Calculated properties

compound, symmetry, system, theory, remark, result
hexagonal Sc3PtGa5(10-10), P-62m, 5.7 Å thick, DFT-r2SCAN, -, density of states within about 0.2 eV of the Fermi energy 0.961 states/eV per atom
monoclinic TeSe2, C2, "neutral vacancy on the Se sublattice, supercell size: 24 atoms", r2SCAN+D3(BJ), -, theoretical largest energy gap near the Fermi level 0.602 eV; theoretical E_gap (HOMO-LUMO) 0.602 eV
Si2GeO6, Ima2, -, DFT-HSE06, -, theoretical band gap 6.7 eV
tetragonal Hf5Ru4Co(101), P4/mmm, 9.4 Å thick, DFT-r2SCAN, -, ⟨dNN⟩ 2.611 Å; extent of the slab's atomic coordinates along the surface normal 8.536 Å; minimum nearest-neighbour distance 2.418 Å
La8SbP3Te4, R-3m, "neutral Sb-on-Te antisite (site 2 of 2), 32-atom cell", mBEEF, -, density of states within about 0.4 eV of the Fermi energy 0.426 states/eV per atom
Nb9Mo7, Pm-3m, "Pb substituting for Mo (site 2 of 3), 1 in 14", SevenNet-l3i5 (machine-learned potential), -, ΔE_sub 1.8 eV
orthorhombic WPd4Au(110), Pmmm, 4.5 Å thick, DFT-HSE06, "doubtful: the average over energy may be far from the value at the Fermi level itself, and can even change the other way", density of states within about 0.2 eV of the Fermi energy 0.366 states/eV per atom
ilmenite-type ZnSiO3(11-20), R-3, 7.1 Å thick, DFT-HSE06, -, ⟨dNN⟩ 1.752 Å; extent of the slab's atomic coordinates along the surface normal 6.779 Å; minimum nearest-neighbour distance 1.616 Å
orthorhombic ordered TaW1.5Mo1.5, Pmm2, "neutral vacancy on the Ta sublattice (next to 4 Mo, 4 Ta and 6 W), supercell size: 32 atoms", DFT-PBEsol, -, density of states within about 0.4 eV of the Fermi energy 0.574 states/eV per atom
Zr6IrTe2, P31m, -, OFR2, -, density of states within about 0.4 eV of the Fermi energy 0.692 states/eV per atom
rhombohedral ordered Cd0.4Zn0.6S0.4Te0.6, R3m, -, DFT-HSE06, -, theoretical band gap 0.9 eV
cubic Ba2LuWO6(110), Fm-3m, 8.8 Å thick, DFT-HSE06, -, density of states within about 0.2 eV of the Fermi energy 0.220 states/eV per atom
Sb2STe2, R-3m, -, HISS, -, theoretical smallest valence-to-conduction band gap at the same k-point 0.570 eV; mh* (harmonic average over directions) 0.123 m_e
hexagonal Ca3N, P63/mcm, -, DFT-PBEsol, -, density of states within about 0.4 eV of the Fermi energy 0.551 states/eV per atom
Ba5Al5Si, P-6m2, "neutral Ba vacancy (16-fold site), 44-atom cell, from the pure elements", DFT-r2SCAN, doubtful, formation energy 1.5 eV
CsCrP2S7, C2, "Cl substituting for S (site 1 of 4), 1 in 28", DD-RSH-CAM, -, theoretical largest energy gap near the Fermi level 2.390 eV; theoretical E_gap (HOMO-LUMO) 2.390 eV; total magnetic moment per cell 11 μB; largest local magnetic moment (spin contribution) 3.032 μB